Simulation summary

Formula, Space group, Method, Remark, Energy of mixing from Pb4SSe2Te and Sn4SSe2Te in the Pmm2 structure [meV/atom]
orthorhombic SnPb3SSe2Te, Pmm2, HSE06 hybrid DFT, doubtful: the cell and its end members may not have kept one structure, 0.140